Calculated properties

Q: What does HSE give for Ba2CeO6Pb [No. 148]?
A: The theoretical E_g^dir is 3.73 eV.

Task: estimate the r²SCAN result for As2CuYb [No. 129] (remark: the magnetic order is undecided).
Answer: max. atomic moment 0.20 μB, magnetic polarization J 0.00 T, magnitude of the spin polarization at the Fermi level 0.00 % and energy of the lowest non-ferromagnetic order relative to the ferromagnetic state 0.0 meV per magnetic atom

Q: What does Meep, on r²SCAN+rVV10 give for Sc3Te4 [No. 160]?
A: The wire-grid polarizer extinction ratio at 365 nm is 20.0 dB and the WGP transmittance at 365 nm is 67 %.

Task: estimate the isotropic Eliashberg theory in r²SCAN result for N3Zr4 [No. 12].
Answer: isotropic Eliashberg T_c (r2SCAN, SOC-corrected where applicable) 1.2 K

Q: What does Boltzmann equation in PET-MAD, on a structure that the potential relaxed and DFT didn't give for NaLuO2 [I41/amd] (temperature: 300)?
A: The direction-averaged lattice thermal conductivity at 300 K from the phonon BTE with a machine-learning interatomic potential is 7.89 W/(m K), the highest principal lattice thermal conductivity at 300 K from the Peierls–Boltzmann equation with a machine-learned force field is 8.29 W/(m K), the smallest eigenvalue of κ_lat (ML potential, phonon BTE, T = 300 K) is 7.10 W/(m K), the highest-to-lowest directional ratio of lattice thermal conductivity κ_l at 300 K obtained by solving the BTE with a machine learning potential (MLP) is 1.17, the mean phonon thermal conductivity κ_ph at 300 K for isotopically pure material (Boltzmann transport, machine-learned force field) is 7.90 W/(m K) and the MLIP-BTE average phonon linewidth normalized by frequency at 300 K is 3.15 %.

Measurements on Al3BC3 (phase not stated) find a bulk modulus of 123 GPa (ceramic).
Task: estimate the r²SCAN result for Al3BC3 [No. 194].
Answer: incompressibility 159 GPa

Task: estimate the Boltzmann equation in the hybrid HSE06 result for AlAsSeZn [No. 160].
Answer: κ_C/(κ_P + κ_C) at 300 K (phonon BTE, HSE06) 0.00 %, lattice thermal conductivity anisotropy ratio κ_max/κ_min at 300 K (BTE, HSE06) 1.18, phonon thermal conductivity κ_ph in the direction where it is lowest, from the Boltzmann equation with HSE06 at 300 K 16.09 W/(m K), mean relative phonon linewidth at 300 K (BTE, HSE06) 0.70 %, average κ_L at 300 K (HSE06, BTE) 18.01 W/(m K) and average lattice thermal conductivity at 300 K for a grain size of 20 nm (HSE06) 4.35 W/(m K)

Q: What does r²SCAN give for CaLaSi4 [No. 119]?
A: The incompressibility is 73 GPa.

Task: estimate the r²SCAN, from the Fermi surface result for ScNiGa2 [Cmcm].
Answer: ⟨ω_p⟩ 4.13 eV

Q: What does r²SCAN's bands fitted to HSE06's (with spin-orbit coupling) give for S2SeZn3 [No. 9]?
A: The HSE06 band gap of the underlying bands, including spin–orbit coupling is 2.84 eV.

Task: estimate the r²SCAN result for Ta2BN [Cmcm].
Answer: net magnetization 0.00 μB/atom

Q: What does r²SCAN+rVV10 give for K6MgO4 [P63mc]?
A: The enthalpy of formation is -1.56 eV per atom.